DFT results

Task: estimate the optB88-vdW//rev-vdW-DF2 result for COOH adsorbed on the (211) face of rhodium with an existing adlayer of 1.7 EtCp/nm² (slab area 1.78 × 10⁻¹⁴ cm² per cell) (remark: the same calculation in rev-vdW-DF2 missed its lab check on clean surfaces).
Answer: reaction energy to form it from the gases H2O, CH4 and H2 0.70 eV

Task: estimate the rev-vdW-DF2 result for Al(N(CH3)2)(EtCp) adsorbed on Al/Ru-terminated RuAl(110) (remark: this method missed its lab check; an adsorbate's ring lies on the surface, and has nearly left its metal; some starts fell apart, so it may be short-lived).
Answer: formation energy referenced to solid Al and gas-phase CH4, NH3 and H2 5.41 eV

Task: estimate the rev-vdW-DF2 result for CCCH2CHC(O)O adsorbed on Ir(100) (remark: this method missed its lab check).
Answer: reaction energy to form it from the gases CH4, H2O and H2 5.10 eV

Q: What does DD-PBE0 give for a single O2 molecule in an interstitial position in amorphous 1:1 In-Zn oxide (at a site beside a void where it rests at charge 0 as a triplet O2 molecule, with O bonded to no metal, and O bonded to In at 2.41 Å, In at 2.62 Å, Fermi level at the conduction band minimum, against O2 gas) (remark: a learned potential made the glass; not checked against measurements, and a related check on crystals missed; without dispersion; one site in one model)?
A: The formation energy in charge state 0 is 1.40 eV, the formation energy in charge state -1 is 0.26 eV and the formation energy in charge state -2 is 0.01 eV.

Task: estimate the HISS result for O-vacancy defect near the interface of an amorphous HfO2 film on amorphous Al2O3 (interface 1, depth 0.9 Å into a-HfO2, CN(Al) = 1, CN(Hf) = 2, Fermi energy at the a-HfO2 VBM, molecular O2 as reference) (remark: one site in one model; a nearby site is lower; a lower state of another sort isn't counted; not checked against measurements).
Answer: defect formation energy in charge state +1 3.01 eV

Q: What does r2SCAN meta-GGA give for H interstitial near the amorphous La2O3/amorphous SiO2 interface (depth 2.8 Å in a-La2O3 from interface 1, q = +1: 1 La and 1 O neighbours, q = -1: 4 La neighbours, EF = E_VBM(a-La2O3), referenced to gas-phase H2) (remark: one site in one model; not converged with the cell's size; its depth differs with its charge; not checked against measurements)?
A: The defect formation energy in charge state -1 is 2.48 eV.

Task: estimate the rev-vdW-DF2 result for CH2CHC adsorbed on Pt(111) (remark: this method missed its lab check).
Answer: ΔEf [CH4(g)/H2(g) reference] 2.57 eV

Q: What does optB88-vdW//rev-vdW-DF2 give for IrF adsorbed on Si-terminated IrSi(011) (axes b < a < c) with 5.1 F per nm² adsorbed beforehand (slab area 1.57 × 10⁻¹⁴ cm² per cell) (remark: the same calculation in rev-vdW-DF2 missed its lab check on clean surfaces; the surface itself rearranges)?
A: The formation energy relative to Ir(s), HF(g) and H2(g) is 0.78 eV and the weakening of adsorption relative to the clean surface (positive if weaker) is 0.32 eV.

Task: estimate the HISS result for oxygen vacancy near the HfO2/GaN(0001) interface (N-face (000-1) GaN/a-HfO2 interface 2, site 4.7 Å into the HfO2, bonded to 3 Hf, EF = E_VBM of GaN, μ from O2 molecules) (remark: one site in one model; not converged with the cell's size; a lower structure may be missing; not checked against measurements).
Answer: defect formation energy in charge state +2 -1.03 eV

Q: What does HSE06 hybrid DFT give for a silicon vacancy (V_Si) in the vicinity of the Si(111)-SiO2 interface (Si region, 7.8 Å from interface no. 2, 4 Si in the site's first coordination shell, εF at the Si valence band top, atoms exchanged with elemental Si) (remark: one site in one model; not checked against measurements)?
A: The defect formation energy in charge state +2 is 4.23 eV, the defect formation energy in charge state +1 is 4.13 eV and the defect formation energy in charge state -2 is 5.90 eV.

Q: What does r2SCAN+rVV10//rev-vdW-DF2 give for Mo(CH3C(O)CHC(CH2)O)(acac) adsorbed on Mo(111) (acac: acetylacetonate) (remark: the same calculation in rev-vdW-DF2 missed its lab check)?
A: The formation energy referenced to solid Mo and gas-phase CH4, H2O and H2 is 6.05 eV.

Task: estimate the r2SCAN+rVV10//rev-vdW-DF2 result for Al(N(CH3)2)Cp adsorbed on Al/Cu-terminated η2-CuAl(001) (axes b < c < a) (remark: the same calculation in rev-vdW-DF2 missed its lab check).
Answer: formation energy referenced to solid Al and gas-phase CH4, NH3 and H2 6.51 eV

Task: estimate the optB88-vdW//rev-vdW-DF2 result for CH2CHCH2 on the Si-terminated RhSi(011) surface (MnP type, axes b < a < c) with a precoverage of 6.3 Cl per nm² (slab area 1.58 × 10⁻¹⁴ cm² per cell) (remark: the same calculation in rev-vdW-DF2 missed its lab check on clean surfaces).
Answer: ΔEf [CH4(g)/H2(g) reference] 2.75 eV and weakening of adsorption relative to the clean surface (positive if weaker) 0.64 eV

Q: What does HISS give for an O vacancy in the near-interface region of the SiO2/4H-SiC stack with polar interfaces, model 3 (0.6 Å into the amorphous SiO2 from interface 2, the C face, (000-1), of 4H-SiC against SiO2, at a site bonded to 1 C + 1 Si, Fermi level at the VBM of 4H-SiC, against O2 molecules) (remark: one site in one model; not checked against measurements)?
A: The defect formation energy in charge state +1 is 3.73 eV.

Q: What does RPBE//rev-vdW-DF2 give for Hf(HCl)Cp2(NH)Cl adsorbed on Hf/N-terminated HfN(100) (remark: the same calculation in rev-vdW-DF2 missed its lab check; an adsorbate's ring lies on the surface, and has nearly left its metal)?
A: The formation energy w.r.t. Hf(s) + CH4(g) + HCl(g) + NH3(g) + H2(g) is 9.30 eV.

Q: What does HSE06 hybrid DFT give for In on Si's site near the interface of pseudomorphic Si0.75Ge0.25 on Si(001) (2.0 Å into the Si from interface 1, at a site bonded to 4 Si, Fermi level at the VBM of Si0.75Ge0.25, against tetragonal In and Si) (remark: one site in one model; a hybrid's energy for a metal is a doubtful reference; not checked against measurements)?
A: The defect formation energy in charge state 0 is 1.77 eV and the defect formation energy in charge state -1 is 1.69 eV.